Computed values

compound & space group & system & method & volume [Å³/atom] \\
\hline
rhombohedral YRbSe$_2$ & R3m, #160 & - & r2SCAN meta-GGA & 30.9 \\
monoclinic TlNa$_2$CsCl$_4$ & P2/m, #10 & - & PET-OMat-S (machine-learned potential) & 30.5 \\
tetragonal ordered Hg$_{0.25}$Cd$_{0.5}$Zn$_{0.25}$Te & I-4, #82 & - & DFT-LDA & 31.6 \\
rhombohedral CaHOF & R3m, #160 & +1.6% (0001) biaxial strain & WC & 13.7 \\
B2 FeSi & - & +3% (001) biaxial strain & HISS & 10.2 \\
trigonal Al$_2$GaP$_3$ & P3m1, #156 & P = 8 GPa & DFT-LDA & 18.6 \\
tetragonal Al$_3$Pd$_2$Ru & P4/mmm, #123 & - & MACE-MPA-0 (machine-learned potential) & 14.1 \\
orthorhombic Al$_3$Rh$_5$ & Cmmm, #65 & - & DFT (PBEsol) & 13.4 \\